First-principles data

rSCAN gives Na2SnZrSeS3 (No. 6) (remark: doubtful: it includes the strain energy of another functional's geometry) a Na2SnZrSe4–Na2SnZrS4 mixing energy (P2/m endmembers as reference) of 5.392 meV per atom. AM05 gives Na2SnZrSe2S2 (No. 10) a Na2SnZrSe4–Na2SnZrS4 mixing energy (P2/m endmembers as reference) of 12.95 meV per atom.